TiO₂:Sn (rutile, 1 Sn_Ti in 8 f.u.), (110) film clamped to the lattice of SnO2, space group Cm by PBEsol (remark: not checked against measurements) => minimum Γ-point optical phonon wavenumber (24-atom cell, without LO/TO splitting) 24 cm-1, highest zone-centre optical phonon frequency in the 24-atom cell without LO-TO splitting 799 cm-1
TiO₂ in the rutile structure with Ti partially replaced by Al and P (1 and 1, respectively, in 16 formula units), lowest arrangement found, stress-free, space group P1 by PBEsol (remark: not checked against measurements; the rutile cell can't hold a distortion that may lower it) => minimum Γ-point optical phonon wavenumber (48-atom cell, without LO/TO splitting) 60 cm-1, highest zone-centre optical phonon frequency in the 48-atom cell without LO-TO splitting 1027 cm-1
Hf-doped anatase TiO₂ (4 Hf replacing Ti per 8 f.u.), one quasi-random cell, stress-free, space group P21 by PBEsol (remark: not checked against measurements) => minimum Γ-point optical phonon wavenumber (24-atom cell, without LO/TO splitting) 40 cm-1, highest zone-centre optical phonon frequency in the 24-atom cell without LO-TO splitting 856 cm-1
TiO₂ in the rutile structure with Ti partially replaced by Al and Ta (2 and 2, respectively, in 8 formula units), lowest arrangement found, stress-free, space group Imma by PBEsol (remark: not checked against measurements) => minimum Γ-point optical phonon wavenumber (24-atom cell, without LO/TO splitting) 54 cm-1, highest zone-centre optical phonon frequency in the 24-atom cell without LO-TO splitting 846 cm-1